Simulation summary

When Ru (11-22) GB with C_i (site 2) + O_i (site 3) is calculated with PET-MAD (a learned potential), the average segregation energy per defect is -0.623 eV, the boundary energy γ is -0.306 J m⁻² and the GB excess volume is 0.652 Å. We ran HSE06 on the Si(111)/SiO2 interface (model A) with Si hopping via O-Si⁴⁺-O around site 12 (θ(Si-O-Si) = 133°, 130°) and found that its formation energy with respect to the atom in crystalline silicon is 4.84 eV, its energy difference for the hop (final minus initial) is -1.16 eV and its diffusion barrier is 0.0237 eV. We ran PET-MAD (a learned potential) on Ge hopping along Ge(for Si³⁺)-O-Hf(for Si⁴⁺) at a Si(110)/SiO2 interface, model A (across 1: Si-O-Si 125°) at -0.1% strain and found that its formation energy with respect to the atom in crystalline silicon is 3.24 eV and its energy difference for the hop (final minus initial) is -1.16 eV. We ran PET-MAD (a learned potential) on C hopping along C(for Si²⁺)-O-Si⁴⁺ at a Si(001)/SiO2 interface, model A (across 17: Si-O-Si 144°) and found that its formation energy with respect to the atom in crystalline silicon is 0.0878 eV and its energy difference for the hop (final minus initial) is 2.05 eV.